At the MACE-MPA-0 (machine-learned potential) level, YNi₂In (P6₃/mmc) shows an E_form of -0.39 eV/atom.

According to LDA, Cs₂IrCl₄Br₂ (I4/mmm) has a magnetization M of 0.11 μB per atom.